Calculated properties

compound & symmetry & case & method & lowest optical phonon frequency at Γ (imaginary shown as negative) [1/cm] \\
\hline
tetragonal LiNd$_2$AgAs$_4$ & P$\bar{4}$m2 & - & PET-OMat-S (machine-learned potential) & -110.5 \\
MoS2 & - & sheet, +2% biaxial strain in its plane & REBO (force field) & 280.9 \\